[HSE06-D3(BJ)//r²SCAN+rVV10] GaF₃(011̄2) (6-fold coordinated site), reaction Ga(Me2amd)* + 2 F* → Ga vacancy + GaF2(Me2amd)(g) (Me2amd = N,N'-dimethylacetamidinate) at a top Ga atom (originally bonded to 6 F), in-plane supercell area: 2.01 nm2 (remark: not checked against measurements): etch product desorption energy = 4.82 eV
[LAK + Landauer transport] fcc Ir Σ9 (114)[11̄0] symmetrical tilt grain boundary containing Mo, substitutional solute on the Ir site, 0.8 atoms nm⁻² (remark: the same calculation in r2SCAN missed its lab check on pure metals' clean boundaries; a lower structure may exist; may not be converged): ΔRA relative to the clean boundary = 0.043 fΩ m², RA product = 0.613 fΩ m², ⟨R⟩, average electron reflection probability = 55.2 %, Landauer conductance per unit cross-sectional area = 0.9010 ×10¹⁵ S/m²
[LAK on r²SCAN geometries] amorphous oxide with a metal composition of In:Ga:Zn = 3:1:1, O atom (bonded to 3 In and 1 Zn at 2.02 to 2.25 Å), quenched sample no. 7, free of defects (remark: such values missed their lab check; a learned potential made the glass): C_Q(¹⁷O) = 2.48 MHz
[r²SCAN with HSE06 band edges] ordered Ga₀.₂₅Al₀.₇₅P (P4̄3m, no. 215), Siᵢ center, ordered alloy (remark: a lower state may be missing; the guest may have taken a host atom's site; an unsure finite-size correction): E(4+/2+) - E_VBM = 0.66 eV, E_CBM - E(4+/2+) = 1.65 eV